Calculated properties

Calculations on monoclinic Cd₅HgS₃TeSe₂ in Cm ((001)-plane biaxial strain: -2.4%) with DFT (PBEsol) yield a cell volume per atom of 26.9 Å³/atom.
With rVV10, we obtain for trigonal ordered PtSe₁.₂Te₀.₈ in P3̄m1 (remark: without LO-TO splitting) a maximum zone-center phonon frequency (no LO-TO splitting) of 195 1/cm.
With mBEEF, we obtain for Sn6SiC in P3m1 an electronic density of states near the Fermi level (within about 0.2 eV) of 0.232 states/eV per atom.
Calculations on trigonal Sc₂H₂ClBr₃ in P3m1 with DFT-LDA yield a heat of formation of -1.97 eV per atom.
With HSE06 hybrid DFT, we obtain for monoclinic Na₂AuGaF₆ in C2/m (remark: doubtful: it includes the strain energy of another functional's geometry) a heat of formation of -2.39 eV per atom.
With r2SCAN meta-GGA, we obtain for PbGeTe6 in P4/mmm (+1.6% biaxial strain in the (110) plane) (remark: doubtful) an E_strain of 2.160 meV atom⁻¹.
Calculations on orthorhombic V₄O₉ in Pnma (uniaxial [010] strain of +1.5%) with TM (remark: doubtful: the average over energy may be far from the value at the Fermi level itself, and can even change the other way) yield an electronic density of states near the Fermi level (within about 0.4 eV) of 0.211 states/eV per atom.
With r²SCAN+D3(BJ), we obtain for monoclinic C₇H₈N₄Te in P2₁ ((010) in-plane biaxial strain of -3%, no out-of-plane cell relaxation) (remark: doubtful) a hole effective mass (harmonic mean over directions) of 3.333 m_0.
With PET-OMat-S (machine-learned potential), we obtain for monoclinic Nb₂Pt₇ in C2/m (remark: without LO-TO splitting) a maximum zone-center phonon frequency (no LO-TO splitting) of 286 1/cm.
Calculations on rhombohedral BiSnPS₆ in R3 ((0001)-plane biaxial strain: +3%) with r²SCAN+D3(BJ) yield a strain along the (0001) plane normal of -3.332 %.
Calculations on Y2PbC in P63/mmc (on the lattice of Y2SnC) with r2SCAN meta-GGA yield an electronic density of states near the Fermi level (within about 0.2 eV) of 0.357 states/eV per atom, a Hill-averaged shear modulus G_H of 54.11 GPa, a VRH Young's modulus of 134.6 GPa, a single-crystal elastic constant C11 of 161.7 GPa, a single-crystal elastic constant C12 of 52.51 GPa and a single-crystal elastic constant C13 of 47.98 GPa.
Experimentally, unstrained GeSe2 (P21/c) has a band gap of 2.5 eV (crystalline). Calculations on tetragonal GeSe₂ in I4̄2d (same cell size and shape as GeS₂) with HSE06 hybrid DFT yield a calculated minimum vertical band gap of 2.575 eV.
With DFT-LDA, we obtain for VS2 in Fmm2 a magnetic moment of 0.00 Bohr magnetons per atom.
Calculations on trigonal GaBiSe₂Te in P3m1 ((0001) in-plane biaxial strain of +1.6%, no out-of-plane cell relaxation) with r²SCAN+D3(BJ) yield a mean distance to the closest neighbouring atom of 2.800 Å, a smallest first-neighbour distance of gallium of 2.600 Å and a longest Ga–X distance (X = first-shell neighbor) of 2.835 Å.
With MACE-MPA-0 (machine-learned potential), we obtain for monoclinic Na₂ScTiO₄ in P2/m a bulk modulus B of 111 GPa.
Calculations on orthorhombic RhAs in Pnma (uniaxial [001] strain of +0.8%) with DFT (PBEsol) yield an electronic density of states near the Fermi level (within about 0.2 eV) of 0.475 states/eV per atom, an E_strain of 0.437 meV atom⁻¹ and a stress along the uniaxial loading direction (positive for tension) of 1.176 GPa.
With DD-RSH-CAM, we obtain for rhombohedral RbBrI₆ in R3̄m a calculated minimum vertical band gap of 2.432 eV.
With r2SCAN meta-GGA, we obtain for Pt4Pd5 in I4/mmm (at 2 GPa) a cell volume per atom of 15.1 Å³/atom.
Calculations on rhombohedral Ba₃Sc₄O₉ in R3̄ with r2SCAN meta-GGA (remark: doubtful) yield an electron effective mass m* of 2.16 m_0.
Calculations on Cu3Au-type CrPt₃ with r2SCAN meta-GGA yield a θ_D from the mean sound velocity of 310.5 K.
With HSE06 hybrid DFT, we obtain for orthorhombic Tl₂LiAgBr₂Cl₂ in Pmm2 (same cell size and shape as Cs₂LiAgBr₂Cl₂) a calculated minimum vertical band gap of 3.835 eV and an optical transition energy (median) of 7.202 eV.
With rVV10, we obtain for monoclinic Sn₆H₁₄O₅ in C2 (at a pressure of 3 GPa) a hole effective mass (harmonic mean over directions) of 0.957 m_0.
Calculations on La4RhAg2In in R-3m (+1% biaxial strain in the (0001) plane) with DFT (PBEsol) yield an electronic density of states near the Fermi level (within about 0.2 eV) of 0.777 states/eV per atom, an E_strain of 1.727 meV atom⁻¹ and an avg. in-plane stress (+ = tension) of 1.030 GPa.
Calculations on EuHCl in P4/nmm (+0.5% uniaxial strain along [110]) with HSE06 hybrid DFT yield a highest spin magnetic moment among all atomic sites of 6.816 μB.